Calculated properties

[r2SCAN] amorphous InGaZnO4, O atom (bonded to 1 In, 1 Ga and 2 Zn; 2.63 Å from the defect) at an O vacancy with one H 3.5 Å away (charge -1; as H on metal; the missing O was bonded to 3 In and 1 Zn; the metals nearest to the vacant site are Zn at 1.5 Å, Zn at 1.7 Å, Zn at 1.8 Å, Zn at 2.4 Å and Zn at 3.2 Å) (remark: such values missed their lab check; a learned potential made the glass; metals trap two of the electrons, and in HSE06 such forms are almost never as stable as charge +1; includes a lasting rearrangement of the glass): quadrupole coupling C_Q of ¹⁷O = -3.80 MHz, field-gradient asymmetry η = 0.65
[r2SCAN] amorphous In-Ga-Zn-O (In:Ga:Zn = 5:1:6), O atom (bonded to 2 In and 2 Zn; 3.34 Å from the defect) at an O vacancy (charge +2; the missing O was bonded to 1 In, 1 Ga and 2 Zn; nearest metals Zn at 1.9 Å, Zn at 2.2 Å, Ga at 2.4 Å, In at 2.6 Å and Zn at 3.1 Å) (remark: such values missed their lab check; a learned potential made the glass; the sign means little, as η is near 1): quadrupole coupling C_Q of ¹⁷O = -3.24 MHz, field-gradient asymmetry η = 0.98
[optB86b-vdW on r2SCAN geometries] Nb4N3 (space group #139), vacancy-assisted hafnium migration, at a Nb lattice site with a paired Nb vacancy, rich limits bounded by the pure elements or by spontaneously forming vacancies, no competing compounds included (remark: the same calculation in r2SCAN missed its lab check; diffusion in real samples may be far faster): activation energy of diffusion with equilibrium vacancies (Nb-rich) = 5.81 eV, activation energy of diffusion with equilibrium vacancies (N-rich) = 3.79 eV
[r2SCAN+rVV10] CH3-functionalized silicon (111) with a single Si-CH3 bond at each outermost atom, etch step (*Si)3Si(CH3) + HF(g) + HF(g) → (*Si)3SiF + CH4(g) + HF(g) (HF replacing CH3, with a second HF as the proton's relay), 1.15 nm² surface cell: change in the cell's outward dipole (at the transition state, from the surface before the step) = -0.51 e Å, Hirshfeld charge of the reacting Si atom (at the transition state) = 0.14 e, Hirshfeld charge of the reacting C atom (at the transition state) = -0.16 e, change in the cell's outward dipole (after the step, with any gaseous product gone, from the surface before the step) = -0.13 e Å
[PBEsol ΔSCF on r2SCAN+rVV10 geometries] hydroxylated monoclinic HfO2(-111) surface (2.3 terminal OH/nm², 2.3 bridging OH/nm²), Ti atom (bonded to 4 F, and to 2 O of the surface) of intact adsorbed TiF4, surface concentration Γ = 0.76 nm⁻² (remark: its lab check passed, but had no case like this; its calibration, in a metal, may not carry over; less sure, as electrons probably drifted into a level that the hole pulls down; less sure for a transition metal in a compound): core-level Ti 2p3/2 binding energy (from the vacuum level of the adsorbate-free surface, calibrated to one measured line) = 463.76 eV
[r2SCAN-D4/SMD//B3LYP-D4] OH⁻-induced cleavage of the Si-C bond of SiF3-CH2OH in water (cluster model of an as-deposited or plasma-treated low-k film), microsolvated by 3 extra waters, 1 mol/L etchant, associative route, not the most favorable path found (remark: this method missed its lab check): Gibbs energy barrier at 25 °C (largest rise from the reactants or any minimum reached first) = 127.4 kJ/mol
[r2SCAN+rVV10] MgF2 (110), ligand transfer F* + GeCl4 → Cl* + GeFCl3, which hands Cl to a top Mg atom (originally bonded to 5 F), 1.58 nm² surface cell (remark: this method missed its lab check on barriers; the products lie above the transition state; the saddle covers only part of the step): activation barrier (from the adsorbed state) = 0.48 eV, transition-state energy (relative to the separated reactants) = -0.28 eV
[rev-vdW-DF2//r2SCAN+rVV10] clean RuAl(110) surface after uptake of 16.0 Cl atoms/nm², reaction 1/2 Cl2(g) → Cl(surface), 1.00 nm² surface cell (remark: r2SCAN+rVV10 missed its lab check; a rebuilt layer, which a real surface needn't reach; r2SCAN+rVV10's magnetism here may be an artefact): mean reaction energy (from 12.0 per nm² up to this coverage) = -1.38 eV